First-principles data

TASK gives C on Hf's site near the interface of monoclinic HfO2(001) on amorphous SiO2 (0.4 Å into the monoclinic HfO2 from interface 2, at a site bonded to 7 O) (remark: one site in one model; includes a wider rearrangement of the stack; involves a charge at which the stack's own anions bond to each other; the same calculation in HSE06 missed its lab check) a trap energy above the monoclinic HfO₂ valence band, +2/0 transition of 0.43 eV.